First-principles data

Crystal	Space group	System	Method	Remark	ρλ along the a axis at constant λ [×10⁻¹⁶ Ω m²]	Resistivity–mean free path product for transport along b, constant-λ approximation [×10⁻¹⁶ Ω m²]	c-axis ρ₀λ figure of merit in the constant-mean-free-path approximation [×10⁻¹⁶ Ω m²]	(ρ₀λ)_avg, average over transport directions, constant mean free path [×10⁻¹⁶ Ω m²]
C54 TiSi2	Fddd	with a the shortest axis and c the longest	r²SCAN+SOC	not checked against measurements	10.7	12.1	14.0	12.1